DFT results

According to r²SCAN, IrNiO4(001) (space group P2/c) (10.0 Å film) has a work function of 6.13 eV.
At the r²SCAN level, Zr2CoGa(010) (space group P21/m) (7.5 Å film) shows a work function of 3.89 eV.
According to rVV10, an isolated sheet of MoReSe4 (space group Pmmn) (4 layers) has a work function of 4.44 eV.
At the r²SCAN level, TiCo8(110) (space group I4/mmm) (10.5 Å film) (remark: doubtful) shows a work function of 4.25 eV.
According to LDA, the (100) surface of BaYBi (space group I4/mmm) (9.8 Å film) has a work function of 2.07 eV.
At the r²SCAN level, La3Al3Si(010) (space group Imm2) (8.8 Å film) shows a work function of 3.38 eV.
According to HSE, the (010) surface of La2PdZn (space group P21/m) (9.2 Å film) has a work function of 3.04 eV.
According to HSE, ZrAg2In(110) (space group Fm-3m) (7.1 Å film) has a work function of 4.38 eV.
At the LDA level, an isolated sheet of Ni3GaTe2 (space group P63/mmc) (2 layers) shows a work function of 4.36 eV.
At the HSE level, HfCuGe2(101) (space group P4/nmm) (6.9 Å film) shows a work function of 5.00 eV.
At the vdW-DF3-opt2 level, a sheet of Ti2PS2 (space group R-3m) (2 layers) shows a work function of 5.80 eV.
At the GGA-PBEsol level, a Sb atom occupying a Se lattice site in a sheet of ordered W0.5Mo0.5S1.5Se0.5 (1 in 6) (remark: doubtful) shows a work function of 5.27 eV.